Computed values

Formula  Space group  System  measured  Method  Result
yttrium sulfide (Y2S3)  C2/m  -  Y2S3 (P21/m): cohesive energy 5.91 eV per atom (heats of formation); Y2S3 (δ, P21/m): density 3.87 g/cm³  r2SCAN  density 3.51 g/cm³; energy above competing phases 22 meV/atom; cohesive energy 5.81 eV/atom
NiPt8  I4/mmm  (301) surface  -  r2SCAN  work function 5.54 eV
rubidium lithium molybdate (RbLiMoO4)  Cc  (101) slab  -  r2SCAN  surface energy 0.38 J/m²
Li2GeTe3  Cc  -  -  HSE06  calculated least direct gap 1.37 eV